trirutile Al$_2$TeO$_6$, temperature: 300 / r²SCAN / maximum directional lattice thermal conductivity at 300 K from the Boltzmann transport equation with r2SCAN 36.02 W/(m·K) / direction-averaged phonon thermal conductivity of the isotopically pure crystal at 300 K from the Boltzmann transport equation with r2SCAN 33.92 W/(m·K) / proportion of heat-carrying phonon scattering due to four-phonon interactions in an r2SCAN BTE calculation at 300 K 1.7 % / phonon mean free path at 50% cumulative lattice thermal conductivity at 300 K (BTE, r2SCAN) 97.2 nm / κ$_{ph}$,a (300 K, r2SCAN BTE) 31.03 W/(m·K) / phonon thermal conductivity along b at 300 K from r²SCAN Boltzmann transport calculations 31.03 W/(m·K)